DFT results

| Crystal | Space group | Method | Result |
|---|---|---|---|
| Pd4BiAs | P21/m | r2SCAN | ħω_p (intraband, unscreened) 3.73 eV; minimum unscreened ħω_p over polarizations 3.51 eV; lowest plasmon excitation energy 13.58 eV; −Re(ε)/Im(ε) at a wavelength of 633 nm 0.22; fraction of incident sunlight absorbed by an opaque specimen 39 %; daylight transmission at 10 nm thickness 25 % |
| Sr2CaPt7B2 | R-3m | r2SCAN | ħω_p (intraband, unscreened) 3.17 eV; minimum unscreened ħω_p over polarizations 2.48 eV; lowest plasmon excitation energy 9.78 eV; −Re(ε)/Im(ε) at a wavelength of 633 nm 0.51; fraction of incident sunlight absorbed by an opaque specimen 40 %; daylight transmission at 10 nm thickness 31 % |
| BaCuTe2S4 | I-42m | r2SCAN | ħω_p (intraband, unscreened) 3.55 eV; minimum unscreened ħω_p over polarizations 1.97 eV; lowest plasmon excitation energy 14.59 eV; −Re(ε)/Im(ε) at a wavelength of 633 nm 0.34; fraction of incident sunlight absorbed by an opaque specimen 55 %; daylight transmission at 10 nm thickness 57 % |
| Ba2RhIr3Sn4 | P-4m2 | r2SCAN | ħω_p (intraband, unscreened) 3.31 eV; minimum unscreened ħω_p over polarizations 1.73 eV; lowest plasmon excitation energy 11.90 eV; −Re(ε)/Im(ε) at a wavelength of 633 nm 0.12; fraction of incident sunlight absorbed by an opaque specimen 41 %; daylight transmission at 10 nm thickness 30 % |
| CaYIrGe2 | C2/m | r2SCAN | ħω_p (intraband, unscreened) 3.07 eV; minimum unscreened ħω_p over polarizations 1.37 eV; lowest plasmon excitation energy 15.46 eV; fraction of incident sunlight absorbed by an opaque specimen 53 %; daylight transmission at 10 nm thickness 31 %; spectral width of the indefinite-permittivity range 0.00 eV |
| LaZn2 | P-62m | r2SCAN | ħω_p (intraband, unscreened) 2.94 eV; minimum unscreened ħω_p over polarizations 2.55 eV; lowest plasmon excitation energy 12.37 eV; −Re(ε)/Im(ε) at a wavelength of 633 nm 0.33; fraction of incident sunlight absorbed by an opaque specimen 34 %; daylight transmission at 10 nm thickness 18 % |
| Sc3Ag2Zn | P4/mmm | r2SCAN | ħω_p (intraband, unscreened) 4.54 eV; lowest plasmon excitation energy 11.85 eV; −Re(ε)/Im(ε) at a wavelength of 633 nm 0.24; fraction of incident sunlight absorbed by an opaque specimen 44 %; daylight transmission at 10 nm thickness 44 %; spectral width of the indefinite-permittivity range 0.00 eV |
| Pd2AgSb | Fm-3m | r2SCAN | ħω_p (intraband, unscreened) 6.34 eV; lowest plasmon excitation energy 11.92 eV; fraction of incident sunlight absorbed by an opaque specimen 37 %; daylight transmission at 10 nm thickness 36 %; mean imaginary part of the interband dielectric function from 800 to 2500 nm 23 |
| TiNbSnB | P-6m2 | r2SCAN | ħω_p (intraband, unscreened) 3.52 eV; minimum unscreened ħω_p over polarizations 1.91 eV; lowest plasmon excitation energy 18.40 eV; fraction of incident sunlight absorbed by an opaque specimen 47 %; daylight transmission at 10 nm thickness 20 %; spectral width of the indefinite-permittivity range 0.00 eV |
| SrRhInSn | R3m | r2SCAN | ħω_p (intraband, unscreened) 4.65 eV; minimum unscreened ħω_p over polarizations 3.93 eV; lowest plasmon excitation energy 11.61 eV; −Re(ε)/Im(ε) at a wavelength of 633 nm 0.33; fraction of incident sunlight absorbed by an opaque specimen 45 %; daylight transmission at 10 nm thickness 38 % |
| MgZrGa2 | P4/mmm | r2SCAN | ħω_p (intraband, unscreened) 5.50 eV; minimum unscreened ħω_p over polarizations 5.31 eV; lowest plasmon excitation energy 14.97 eV; fraction of incident sunlight absorbed by an opaque specimen 43 %; daylight transmission at 10 nm thickness 18 %; spectral width of the indefinite-permittivity range 0.00 eV |
| Y2Cu2Ga | C2/c | r2SCAN | ħω_p (intraband, unscreened) 2.77 eV; minimum unscreened ħω_p over polarizations 2.46 eV; lowest plasmon excitation energy 13.13 eV; −Re(ε)/Im(ε) at a wavelength of 633 nm 0.59; fraction of incident sunlight absorbed by an opaque specimen 38 %; daylight transmission at 10 nm thickness 34 % |
| Ni6In2AlSn3 | Pmm2 | r2SCAN | ħω_p (intraband, unscreened) 4.63 eV; minimum unscreened ħω_p over polarizations 3.23 eV; lowest plasmon excitation energy 13.78 eV; −Re(ε)/Im(ε) at a wavelength of 633 nm 0.59; fraction of incident sunlight absorbed by an opaque specimen 39 %; daylight transmission at 10 nm thickness 40 % |
| CuAu4Ga2 | R-3m | r2SCAN | ħω_p (intraband, unscreened) 7.36 eV; minimum unscreened ħω_p over polarizations 6.17 eV; −Re(ε)/Im(ε) at a wavelength of 633 nm 2.5; fraction of incident sunlight absorbed by an opaque specimen 21 %; daylight transmission at 10 nm thickness 46 %; spectral width of the indefinite-permittivity range 0.00 eV |
| Eu4AsSe3 | I4/mmm | r2SCAN+rVV10 | ħω_p (intraband, unscreened) 1.42 eV; minimum unscreened ħω_p over polarizations 1.23 eV; lowest plasmon excitation energy 11.86 eV; fraction of incident sunlight absorbed by an opaque specimen 77 %; daylight transmission at 10 nm thickness 69 %; spectral width of the indefinite-permittivity range 0.00 eV |
| HfTi2Zn3 | P-3m1 | r2SCAN | ħω_p (intraband, unscreened) 2.06 eV; lowest plasmon excitation energy 15.46 eV; −Re(ε)/Im(ε) at a wavelength of 633 nm 0.01; fraction of incident sunlight absorbed by an opaque specimen 45 %; daylight transmission at 10 nm thickness 23 %; spectral width of the indefinite-permittivity range 0.00 eV |
| ScMgRh4In2 | P4/mmm | r2SCAN | ħω_p (intraband, unscreened) 3.81 eV; lowest plasmon excitation energy 13.50 eV; −Re(ε)/Im(ε) at a wavelength of 633 nm 0.06; fraction of incident sunlight absorbed by an opaque specimen 45 %; daylight transmission at 10 nm thickness 27 %; spectral width of the indefinite-permittivity range 0.00 eV |
| Hf2TiNi9 | P4/mmm | r2SCAN | ħω_p (intraband, unscreened) 2.16 eV; minimum unscreened ħω_p over polarizations 1.74 eV; lowest plasmon excitation energy 15.34 eV; fraction of incident sunlight absorbed by an opaque specimen 39 %; daylight transmission at 10 nm thickness 10 %; spectral width of the indefinite-permittivity range 0.00 eV |
| La6Ru2In | C2/m | r2SCAN | ħω_p (intraband, unscreened) 2.96 eV; minimum unscreened ħω_p over polarizations 2.79 eV; lowest plasmon excitation energy 11.06 eV; −Re(ε)/Im(ε) at a wavelength of 633 nm 0.02; fraction of incident sunlight absorbed by an opaque specimen 40 %; daylight transmission at 10 nm thickness 20 % |
| TaNbIn | I4mm | r2SCAN | ħω_p (intraband, unscreened) 4.22 eV; minimum unscreened ħω_p over polarizations 2.41 eV; lowest plasmon excitation energy 17.95 eV; fraction of incident sunlight absorbed by an opaque specimen 47 %; daylight transmission at 10 nm thickness 24 %; spectral width of the indefinite-permittivity range 0.00 eV |
| WRh5Pt6 | Immm | r2SCAN | ħω_p (intraband, unscreened) 4.37 eV; minimum unscreened ħω_p over polarizations 3.98 eV; −Re(ε)/Im(ε) at a wavelength of 633 nm 0.60; fraction of incident sunlight absorbed by an opaque specimen 23 %; daylight transmission at 10 nm thickness 11 %; spectral width of the indefinite-permittivity range 0.00 eV |
| Sc2TiNiCu2Al3 | Amm2 | r2SCAN | ħω_p (intraband, unscreened) 2.81 eV; minimum unscreened ħω_p over polarizations 1.31 eV; lowest plasmon excitation energy 15.07 eV; −Re(ε)/Im(ε) at a wavelength of 633 nm 0.16; fraction of incident sunlight absorbed by an opaque specimen 42 %; daylight transmission at 10 nm thickness 24 % |
| AuSc4TeSe2 | P2/m | r2SCAN | ħω_p (intraband, unscreened) 2.88 eV; minimum unscreened ħω_p over polarizations 2.30 eV; lowest plasmon excitation energy 15.99 eV; −Re(ε)/Im(ε) at a wavelength of 633 nm 0.05; fraction of incident sunlight absorbed by an opaque specimen 53 %; daylight transmission at 10 nm thickness 46 % |
| LaMgZnGa2 | I-4m2 | r2SCAN | ħω_p (intraband, unscreened) 4.06 eV; minimum unscreened ħω_p over polarizations 3.40 eV; lowest plasmon excitation energy 13.09 eV; fraction of incident sunlight absorbed by an opaque specimen 42 %; daylight transmission at 10 nm thickness 22 %; spectral width of the indefinite-permittivity range 0.00 eV |
| NbIrGe | Pnma | r2SCAN | ħω_p (intraband, unscreened) 1.82 eV; minimum unscreened ħω_p over polarizations 1.54 eV; lowest plasmon excitation energy 22.43 eV; fraction of incident sunlight absorbed by an opaque specimen 44 %; daylight transmission at 10 nm thickness 17 %; spectral width of the indefinite-permittivity range 0.00 eV |
| SrLaRh | P3m1 | r2SCAN+rVV10 | ħω_p (intraband, unscreened) 2.09 eV; lowest plasmon excitation energy 10.04 eV; fraction of incident sunlight absorbed by an opaque specimen 49 %; daylight transmission at 10 nm thickness 33 %; spectral width of the indefinite-permittivity range 0.00 eV; mean imaginary part of the interband dielectric function from 800 to 2500 nm 28 |
| PdPt2AgB | P4/mmm | r2SCAN | ħω_p (intraband, unscreened) 2.47 eV; lowest plasmon excitation energy 13.60 eV; −Re(ε)/Im(ε) at a wavelength of 633 nm 0.46; fraction of incident sunlight absorbed by an opaque specimen 38 %; daylight transmission at 10 nm thickness 22 %; spectral width of the indefinite-permittivity range 0.00 eV |
| CuIn3Sn | C2/m | r2SCAN | ħω_p (intraband, unscreened) 6.71 eV; minimum unscreened ħω_p over polarizations 6.20 eV; lowest plasmon excitation energy 11.60 eV; −Re(ε)/Im(ε) at a wavelength of 633 nm 1.4; fraction of incident sunlight absorbed by an opaque specimen 17 %; daylight transmission at 10 nm thickness 14 % |
| CaYPdPt | Amm2 | r2SCAN | ħω_p (intraband, unscreened) 4.18 eV; minimum unscreened ħω_p over polarizations 3.50 eV; lowest plasmon excitation energy 10.20 eV; −Re(ε)/Im(ε) at a wavelength of 633 nm 0.09; fraction of incident sunlight absorbed by an opaque specimen 46 %; daylight transmission at 10 nm thickness 31 % |
| Sr3Au4In2 | C2/m | r2SCAN | ħω_p (intraband, unscreened) 3.74 eV; minimum unscreened ħω_p over polarizations 2.65 eV; lowest plasmon excitation energy 8.35 eV; −Re(ε)/Im(ε) at a wavelength of 633 nm 0.27; fraction of incident sunlight absorbed by an opaque specimen 38 %; daylight transmission at 10 nm thickness 34 % |
| YTi2CoIr | I4mm | r2SCAN | ħω_p (intraband, unscreened) 3.15 eV; minimum unscreened ħω_p over polarizations 3.06 eV; lowest plasmon excitation energy 12.93 eV; fraction of incident sunlight absorbed by an opaque specimen 46 %; daylight transmission at 10 nm thickness 25 %; spectral width of the indefinite-permittivity range 0.00 eV |
| SrLa2SnN | P4/mmm | r2SCAN+rVV10 | ħω_p (intraband, unscreened) 3.23 eV; minimum unscreened ħω_p over polarizations 2.99 eV; lowest plasmon excitation energy 11.23 eV; fraction of incident sunlight absorbed by an opaque specimen 58 %; daylight transmission at 10 nm thickness 36 %; spectral width of the indefinite-permittivity range 0.00 eV |